First-principles data

Task: estimate the r2SCAN meta-GGA result for Ga6Ru5Co (#71).
Answer: enthalpy of formation -0.3 eV per atom